First-principles data

r2SCAN+D3(BJ) gives F2NbS2 in P-1, #2 a ΔHf of -2.09 eV atom⁻¹. PBEsol gives CdMgSSe in P3m1, #156 a ΔHf of -0.94 eV atom⁻¹. r²SCAN gives Ag3BiS2Te2 in C2, #5 a frequency of the lowest Γ-point optical mode (negative values denote imaginary frequencies) of 24.30 cm-1. MACE-MPA-0 (machine-learned potential) gives InPtTiZn in F-43m, #216 (cell parameters taken from TiNiZnIn) (remark: without LO-TO splitting) a maximum zone-center phonon frequency (no LO-TO splitting) of 227 cm-1. PBEsol predicts that BaO8Sr in C2, #5 has a longitudinal sound velocity vl (polycrystalline) of 4.255 km s⁻¹, an aggregate shear-wave velocity VS of 1.976 km s⁻¹ and a Debye temperature from elastic wave velocities of 282.1 K. TPSS gives CdCu2GeSe3Te in Cm, #8 (remark: doubtful: it includes the strain energy of another functional's geometry) a ΔHf of -0.24 eV atom⁻¹. PET-OMAD-S (machine-learned potential) predicts that GaIn5S8 in I-4, #82 (remark: without LO-TO splitting) has a maximum zone-center phonon frequency (no LO-TO splitting) of 324 cm-1. PET-MAD-S 1.6 (machine-learned potential) predicts that InAlPb2 in P4/mmm (remark: without LO-TO splitting) has a maximum zone-center phonon frequency (no LO-TO splitting) of 172 cm-1. PBEsol gives RbKPdBr4 in Pmmm (at 1.5 GPa) (remark: without LO-TO splitting) a maximum zone-center phonon frequency (no LO-TO splitting) of 262 cm-1. TM gives CaSSeY in R3m, #160 a N(E) within ~0.2 eV of EF of 0.349 states/eV per atom and a ⟨vF⟩ of 6.240 10⁵ m/s. PET-OMAD-S (machine-learned potential) gives Ba2CuPtSb2 in P-6m2, #187 (remark: without LO-TO splitting) a maximum zone-center phonon frequency (no LO-TO splitting) of 181 cm-1. PBEsol gives MoRh2 in Immm, #71 a frequency of the lowest Γ-point optical mode (negative values denote imaginary frequencies) of 142.8 cm-1. HSE06 gives Al2INaS3 in Cm, #8 a theoretical band gap Eg of 3.40 eV. rVV10 predicts that HgCPN in P21/m (remark: doubtful: the cell and its end members may not have kept one structure) has a ΔE_mix vs. P21/c HgCN2 and P21/c HgCP2 of -213.4 meV per atom. HSE06 gives CrO in P4_2/mmc, #131 (remark: not the ground state) a N(E) within ~0.2 eV of EF of 0.054 states/eV per atom, a degree of spin polarisation around EF of 73.09 % and a largest local spin magnetic moment μ_spin of 3.252 μB. rVV10 predicts that OSe2 in C2, #5 (remark: doubtful: it relaxed to a cell whose proportions differ from the given one's by over 8%; without LO-TO splitting) has a maximum zone-center phonon frequency (no LO-TO splitting) of 420 cm-1. r2SCAN+D4 gives BaHLiO in P4/nmm, #129 a frequency of the lowest Γ-point optical mode (negative values denote imaginary frequencies) of 79.81 cm-1, a relative permittivity εr (electronic contribution, averaged over directions) of 3.941, a direction-averaged n(0) of 1.985 and a linear birefringence (e-ray index minus o-ray index) of 0.010. r²SCAN gives BeCd3SeTe3 in R3m, #160 a directional harmonic mean hole mass ⟨1/mh*⟩⁻¹ of 0.373 m_e, a frequency of the highest optical mode at Γ in the computed cell of 400.2 cm-1 and a ΔE_mix vs. P-43m BeCd3Se4 and P-43m BeCd3Te4 of 13.03 meV per atom. HSE06 gives SrRuIrAs2 in I-4m2 a ΔHf of -0.81 eV atom⁻¹. HSE06 predicts that F6FeRb in R-3m, #166 (cell parameters taken from RbRuF6) has a theoretical band gap Eg of 4.04 eV. PET-OMAD-S (machine-learned potential) predicts that Au2HgScSi2 in P-6m2, #187 has a frequency of the lowest Γ-point optical mode (negative values denote imaginary frequencies) of 68.10 cm-1. HISS gives CuFePd2 in P4/mmm, #123 (uniaxially strained by +0.75% along [001]) (remark: doubtful: it relaxed to a cell whose proportions differ from the given one's by over 8%) a theoretical band gap Eg of 0.00 eV. BEEF-vdW gives AuGaS2 in I-42d, #122 (cell parameters taken from AgGaS2) (remark: without LO-TO splitting) a maximum zone-center phonon frequency (no LO-TO splitting) of 324 cm-1. MACE-MPA-0 (machine-learned potential) predicts that Br2ClTl3 in P-3m1, #164 has an average volume per atom of 37.5 Å^3/atom.